Calculated properties

The reaction C6H6N* + H2O → aniline + OH* at a full inhibitor layer of aniline (bound by aniline + OH* → C6H6N* + H2O; 2.7 per nm²) on a-TiO2 with a surface OH coverage of 4.1 per nm² (in-plane cell area 1.46 nm²) was studied in r²SCAN+rVV10 (remark: one patch of a glass that a learned potential made), where its d_O-Ti (new bond, product state) equals 1.82 Å.